First-principles data

At the ωB97X-D3(BJ) level, the entrance-channel complex of the gas-phase W(CH3)4(NH2)2 + NH3 → W(CH3)3(NH2)3 + CH4 protolysis (singlet) shows an entropy at 298 K and 1 bar relative to the separated reactants of -162.6 J/(mol K) and a total Hirshfeld charge on the first reactant's atoms of -0.26 e.
At the ωB97X-D3(BJ) level, the product complex of the gas-phase protolysis Ir(CH2CHCHCH2)Cp + HI → Ir(CH2CHCHCH2)I + CpH (singlet) shows an entropy at 298 K and 1 bar relative to the separated reactants of -157.9 J/(mol K) and a total Hirshfeld charge on the first reactant's atoms of 0.22 e.
According to ωB97X-D3(BJ), an intermediate of the gas-phase reaction Ru(C2H5)Cp(CO)2 + Si(OH)(OSiH3)3 → Ru(C2H5)(OH)(CO)2 + Si(OSiH3)3(cyclo[CHCHCHCHCH]) (singlet, with both the old and the new bonds; second reactant: a molecular model of a lone silanol; surface modeled: silica) has an entropy at 298 K and 1 bar relative to the separated reactants of -252.4 J/(mol K), a Ru-O distance (additional bond between the two reactants) of 2.08 Å, a Ru-O Mayer bond order (additional bond between the two reactants) of 0.25 and a total Hirshfeld charge on the first reactant's atoms of 0.22 e.
According to ωB97X-D3(BJ), the entrance-channel complex of the gas-phase W(OH)2F4 + H2O → W(OH)3F3 + HF protolysis (singlet) has an entropy at 298 K and 1 bar relative to the separated reactants of -142.0 J/(mol K), a H-O distance (additional bond between the two reactants) of 1.63 Å, a H-O Mayer bond order (additional bond between the two reactants) of 0.15 and a total Hirshfeld charge on the first reactant's atoms of -0.13 e.
According to ωB97X-D3(BJ), the reactant complex of the gas-phase oxidative addition Rh(EtCp)(CO) + SiH2Cl2 → Rh(SiH2Cl)(EtCp)Cl(CO) (singlet) has an entropy at 298 K and 1 bar relative to the separated reactants of -177.2 J/(mol K) and a total Hirshfeld charge on the first reactant's atoms of -0.09 e.
According to ωB97X-D3(BJ), the entrance-channel complex of the gas-phase BBr3 + (CH3)3CNH2 → BBr2NHC(CH3)3 + HBr protolysis (singlet) has an entropy at 298 K and 1 bar relative to the separated reactants of -177.5 J/(mol K) and a total Hirshfeld charge on the first reactant's atoms of -0.40 e.
At the ωB97X-D3(BJ) level, the product complex of the gas-phase ligand exchange Rh(C2H4)2(acac) + Si2H6 → RhH(C2H4)2 + CH3C(O)CHC(CH3)OSiH2SiH3 (singlet; acac: acetylacetonate) shows an entropy at 298 K and 1 bar relative to the separated reactants of -175.0 J/(mol K), a Rh-Si distance (shorter additional bond between the two reactants) of 2.19 Å, a Rh-Si Mayer bond order (shorter additional bond between the two reactants) of 0.89, a Rh-Si distance (longer additional bond between the two reactants) of 2.41 Å, a Rh-Si Mayer bond order (longer additional bond between the two reactants) of 0.77 and a Rh-H distance (additional bond between the two reactants) of 1.64 Å.
According to ωB97X-D3(BJ), the reactant complex of the gas-phase abstraction Mo((CH3)3CN)2(N(CH3)2)2 + H → Mo((CH3)3CN)2(CH3NCH2)(N(CH3)2) + H2 (doublet) has an entropy at 298 K and 1 bar relative to the separated reactants of -77.7 J/(mol K), a total Hirshfeld charge on the first reactant's atoms of -0.03 e and a net spin population on the first reactant's atoms of 0.08.
According to ωB97X-D3(BJ), the reactant adduct in the vapor-phase ligand-exchange step GaH2F + AlH3 → GaH3 + AlH2F (singlet) has an entropy at 298 K and 1 bar relative to the separated reactants of -139.9 J/(mol K), a Ga-Al distance (additional bond between the two reactants) of 2.56 Å, a Ga-Al Mayer bond order (additional bond between the two reactants) of 0.37, a H-Al distance (additional bond between the two reactants) of 1.75 Å, a H-Al Mayer bond order (additional bond between the two reactants) of 0.47 and a total Hirshfeld charge on the first reactant's atoms of -0.03 e.
According to ωB97X-D3(BJ), the product complex of the gas-phase silylation TaCp(CO)4 + SiH4 → Ta(SiH3)(CO)4 + CpH (singlet) has an entropy at 298 K and 1 bar relative to the separated reactants of -144.9 J/(mol K) and a total Hirshfeld charge on the first reactant's atoms of 0.11 e.
At the ωB97X-D3(BJ) level, the reactant complex of the gas-phase oxidative addition Rh(hfac)(CO) + CH3OH → RhH(CH3O)(hfac)(CO) (singlet; hfac: hexafluoroacetylacetonate) shows an entropy at 298 K and 1 bar relative to the separated reactants of -162.8 J/(mol K) and a total Hirshfeld charge on the first reactant's atoms of -0.21 e.
According to ωB97X-D3(BJ), the reactant complex of the gas-phase oxidative addition NiCl2 + HBr → NiHBrCl2 (triplet) has an entropy at 298 K and 1 bar relative to the separated reactants of -103.8 J/(mol K), a total Hirshfeld charge on the first reactant's atoms of -0.25 e and a net spin population on the first reactant's atoms of 1.93.